Simulation summary

According to harmonic transition-state theory on rev-vdW-DF2, the reaction Si3H8* → SiH3SiH2* + SiH3* on Si-terminated NiSi2(111) precovered with 5.2 CH2CHCH2 per nm² (1.15 nm² cell) (remark: this method missed its lab check on clean surfaces' barriers; the layer has a lower arrangement that the search missed; the surface itself rearranges; the search may have missed a lower arrangement of the layer; no saddle, and the path may rise further) has a log10 of the reaction probability per collision from the gas (300 °C, if the layer doesn't block it) of -23.0. At the r²SCAN+rVV10 level, the reaction Si-O + H2S → Si-SH + H-O of one molecule with one Si-O bond in a-SiO$_2$ with OH:Si = 1:6 (Si$_{36}$O$_{75}$H$_6$ cell) (lowest value found among bonds of this type) (remark: this method missed its lab check on reaction energies; the glass is a bond-switching model) shows a reaction energy (from the free gas and the empty glass, negative if favourable) of 0.14 eV. At the ωB97X-D3(BJ) level, the gas-phase oxidative addition Rh(EtCp)(CO) + H2O → RhH(EtCp)(OH)(CO) shows an activation entropy at 298 K and 1 bar (from separated reactants, singlet path) of -158.5 J/(mol K) and a zero-point contribution to the activation enthalpy (from separated reactants, singlet path) of 1.3 kJ/mol. According to r²SCAN ΔSCF, an O vacancy complexed with a Zn atom occupying a Cu lattice site in cuprite (dicopper oxide) (charge +1, atom: Zn with 1 O at 1.93 Å and 3 Cu at 2.46 to 2.48 Å, part of the defect) (remark: such values missed their lab check, which had only other elements) has an initial-state part of the Zn 2p shift (relative to Zn on Cu's site at charge +1) of -0.20 eV. According to HSE, a Si vacancy near the Al$_2$O$_3$/4H-SiC(0001) interface (depth 5.9 Å in 4H-SiC from interface 1, Si-face (0001) 4H-SiC/Al$_2$O$_3$, 4-fold C-coordinated site) (remark: one site in one model; this method missed its lab check) has a transition level above valence band of amorphous Al2O3 (-2/-3) of 4.18 eV and a transition level below conduction band of amorphous Al2O3 (-2/-3) of 1.25 eV. According to HSE06 on r²SCAN geometries, an O atom (bonded to 3 Ga at 1.84 to 1.98 Å) in amorphous In-Ga-Zn oxide (In:Ga:Zn = 1:4:1) (defect-free, quenched sample 6) (remark: such values missed their lab check; a learned potential made the glass; the sign means little, as η is near 1) has a quadrupole coupling C_Q of ¹⁷O of 3.94 MHz. At the PBEsol ΔSCF on HSE06 geometries level, a Ga atom (bonded to 2 N at 2.18 to 2.21 Å with an angle of 94°; 2.6 Å from the defect's centre; 0.2 Å into the GaN from the interface at the Ga face (0001) of GaN) at an N vacancy with added O (charge -1; 1.4 Å into the GaN from the interface at the Ga face (0001) of GaN) in a stack of SiO2 on the polar faces of GaN (remark: atoms' shifts narrowly missed their lab check; one small model of the interface) shows a core-level Ga 2p binding-energy shift (relative to the same atom without the defect) of -1.70 eV, an initial-state part of the Ga 2p shift (relative to the same atom without the defect) of -1.67 eV and a final-state (screening) part of the Ga 2p shift (relative to the same atom without the defect) of -0.03 eV. According to PBEsol ΔSCF on r²SCAN+rVV10 geometries, a Ta atom (in C12H29N3Ta; bonded to 3 N, and to 3 O of the surface) of the adsorbed product of the step O-H* + Ta(NtBu)(NEt2)3 → O-Ta(NtBu)(NEt2)2* + HNEt2 on surface-hydroxylated m-HfO$_2$(001) (7.6 OH_br/nm²) (at a coverage of 0.95/nm²) (remark: not checked against measurements; the product may have lower forms; less sure for a transition metal in a compound) has a core-level Ta 4f7/2 binding-energy shift (relative to Ta bonded to 4 N in gaseous Ta(NtBu)(NEt2)3) of 0.41 eV. According to PBEsol + harmonic transition-state theory on rescaled r²SCAN geometries and vibrations, Cl migration by the interstitial mechanism in HfB2 (space group P6/mmm) (in the fastest direction, along [001], under 1 bar of Cl2, as if the solution stayed dilute and no compound formed) (remark: not checked against measurements) has a log10 of the permeability in atoms/(m s) (100 °C) of -156.5, a log10 of the permeability in atoms/(m s) (400 °C) of -78.8 and a log10 of the permeability in atoms/(m s) (800 °C) of -42.8. According to transition-state theory on RPBE//r²SCAN+rVV10, the reaction O-InMe(dmp)* + H2O → O-In(OH)(dmp)* + CH4 (co-reactant's ligand exchange; following O-H* + InMe2(dmp) → O-InMe(dmp)* + CH4; the grafted In is bonded to one O of the surface; dmp = 3-dimethylaminopropyl) on α-cristobalite SiO2(101) with 4.9 single silanols per nm² (1.63 nm² cell) (remark: r2SCAN+rVV10 missed its lab check on barriers) has a log10 of the rate constant of crossing the barrier in s⁻¹ (from the adsorbed state, 300 °C) of 2.1 and a log10 of the rate constant of crossing the barrier in s⁻¹ (from the adsorbed state, 400 °C) of 3.6. At the optB88-vdW//rev-vdW-DF2 level, SiH2Cl2 adsorbed on Ni-terminated δ-Ni2Si(100) (axes b < a < c) precovered with 22.9 Ni per nm² (slab area 1.05 × 10⁻¹⁴ cm² per cell) (remark: the same calculation in rev-vdW-DF2 missed its lab check on clean surfaces; an adsorbed state may be short-lived; it may split as it lands) shows an adsorption energy (negative if bound) of -1.01 eV. At the PBEsol + harmonic transition-state theory on rescaled r²SCAN geometries and vibrations level, Ar hopping between interstitial positions in ruthenium monosilicide (space group Pm$\bar{3}$m) (lowest-energy state has Ar occupying a Si site with that Si displaced, Ar partial pressure 1 bar, assuming dilute solution and no compound) (remark: not checked against measurements; the small cell strains the interstitial, raising its energy; the small cell strains the saddle, raising its energy) shows a log10 of the permeability in atoms/(m s) (100 °C) of -180.7, a log10 of the permeability in atoms/(m s) (400 °C) of -93.4 and a log10 of the permeability in atoms/(m s) (800 °C) of -52.9. According to rev-vdW-DF2 on r²SCAN+rVV10 geometries, the reaction Na-O + NH3 → Na-NH2 + H-O of one molecule with one Na-O bond in vitreous Na$_2$Si$_2$O$_5$ (one scissile bond of 2.27 Å picked for a low-energy TS, attacked Na centre bearing 4 O, departing O bearing 1 Si and 3 Na at 88°, 120° and 139° to the scissile bond) (remark: barely checked against measurements; a learned potential made the glass; other bonds change too; probably about 0.2 eV too low, to judge by coupled cluster on molecules; the search is unsure in glasses with a metal; a higher saddle may lie on the way) has an activation barrier (from the molecule's lowest state beside the bond) of 1.22 eV. According to r²SCAN, an O atom (bonded to 2 Ga and 1 Zn; 2.56 Å from the defect) at interstitial H (charge -1; as H on metal; nearest metals Zn at 1.7 Å, Zn at 1.8 Å, Ga at 3.1 Å, Zn at 3.1 Å and Ga at 3.2 Å) in amorphous mixed oxide of indium, gallium and zinc in the atomic proportions 3:2:1 (remark: such values missed their lab check; a learned potential made the glass; usually not the lowest form at this charge) has a quadrupole coupling C_Q of ¹⁷O of 5.58 MHz and a field-gradient asymmetry η of 0.51. According to r²SCAN with a full core hole, an O atom (neighbours Zn at 1.97 Å (which has 4 O), Zn at 2.02 Å (4 O), Zn at 2.12 Å (5 O), In at 2.44 Å (6 O)) in amorphous In-Zn oxide (In:Zn = 1:2) (defect-free, quenched sample 3, 1 eV broadening, energy scale calibrated to ZnO's measured peak) (remark: such values missed their lab check; a learned potential made the glass) has an onset of the O K-edge absorption (where the cross-section reaches 0.25 Mb) of 531.33 eV, a centroid of the O K-edge absorption (over 528 to 548 eV) of 538.25 eV, a peak energy of the O K-edge absorption (1st of 3 peaks) of 533.2 eV, a peak energy of the O K-edge absorption (2nd of 3 peaks) of 538.5 eV and a peak energy of the O K-edge absorption (3rd of 3 peaks) of 547.3 eV. According to detailed balance with unit sticking on RPBE//rev-vdW-DF2, AlH2(dmap) adsorbed on Al/Cu-terminated θ-CuAl2(101) (dmap: 1-dimethylamino-2-propoxide) (remark: the same calculation in rev-vdW-DF2 missed its lab check on binding energies; a bond is so stretched that an adsorbate may be little more than its pieces) has a log10 of the desorption rate constant in s⁻¹ (200 °C) of 12.2, a log10 of the desorption rate constant in s⁻¹ (300 °C) of 13.2 and a log10 of the desorption rate constant in s⁻¹ (400 °C) of 13.9.